According to SOGGA, the monoclinic Cu2CdSiSe3Te(0 1 0) surface (Cm, monoclinic) (4.1 Å thick film) has an ionisation energy of 5.31 eV.
At the mTASK level, a two-dimensional (2D) nanosheet of monoclinic MgB2F8 (C2/m, monoclinic) (number of layers: 1) shows an ionisation energy of 11.40 eV.
According to PBEsol, the tetragonal Cu2ZnBr4(1 0 1) surface (I-42m, tetragonal) (5.0 Å thick film) has an ionisation energy of 5.47 eV.
According to HSE12s, a two-dimensional (2D) nanosheet of monoclinic SnSe5 (C2/m, monoclinic) (number of layers: 1) has an ionisation energy of 6.21 eV.
At the r2SCAN+D3(BJ) level, a two-dimensional (2D) nanosheet of monoclinic Hf4ZrSe10 (C2/m, monoclinic) (number of layers: 1) shows an ionisation energy of 5.91 eV.
According to HSE06, a sheet of MoTe2 (P-6m2) (4 layers) has an ionisation energy of 5.15 eV. When MoTe2 (P63/mmc) is measured, the ionisation energy is 4.9 eV ((0001) face, photoemission).
According to PBEsol, the wurtzite lithium bromide(10-10) surface (14.3 Å thick film) has an ionisation energy of 7.09 eV.
At the LDA level, the (11-20) surface of Pb4SnSeTe4 (R-3m) (9.0 Å film) shows an ionisation energy of 4.87 eV.
At the HSEsol level, the tetragonal Rb2MgCl2Br2(1 0 0) surface (I4/mmm, tetragonal) (12.5 Å thick film) shows an ionisation energy of 6.54 eV.
According to r2SCAN+D4, the (110) surface of CdSiP2 (I-42d) (6.0 Å film) has an ionisation energy of 5.51 eV.
At the HSE06 level, the (100) surface of Sr2CdAs2 (Cmc21) (6.6 Å film) shows an ionisation energy of 4.19 eV.
At the HSE06+D3 level, a two-dimensional (2D) nanosheet of rhombohedral CuBiSeTe (R-3m, rhombohedral) (2-layer stack) shows an ionisation energy of 5.44 eV.
At the HSE06 level, a neutral S-on-Hf antisite in a sheet of Hf2TiS6 (36-atom cell) (remark: doubtful) shows an ionisation energy of 6.90 eV.
At the PBEsol level, the tetragonal Ba2HfO4(0 0 1) surface (I4/mmm, tetragonal) (6.7 Å thick film) shows an ionisation energy of 3.76 eV.
At the PBEsol level, the (11-20) surface of In2GeSTe2 (P3m1) (6.2 Å film) shows an ionisation energy of 4.31 eV.
According to HSE06, the monoclinic Sr2VN3(0 0 1) surface (C2/c, monoclinic) (12.2 Å thick film) has an ionisation energy of 4.39 eV.